compound; symmetry; method; remark; ΔE_f [eV per atom]; lab value
Zr3PdNiCuAl3; P-6; HSE06; -; -0.68; -
CdSnAs2; Ama2; SevenNet-l3i5 (machine-learned potential); -; -0.12; CdSnAs2 (I-42d): formation enthalpy = -60.7 kJ/mol
Fe2Pt2PdMn2Ni; C2/m; N12; doubtful: it includes the strain energy of another functional's geometry; -0.03; -
Hg2Zn5S7; R3m; PBEsol+D3(BJ); doubtful: it includes the strain energy of another functional's geometry; -0.64; -
Ir7Zn; Fm-3m; r2SCAN; -; -0.05; -
Se2I; C2/m; LDA; -; -0.18; -
Pd4Cu2InGa; I4/mmm; r2SCAN; -; -0.43; -
Al8N4P2SbAs; Cm; r2SCAN; -; -0.74; -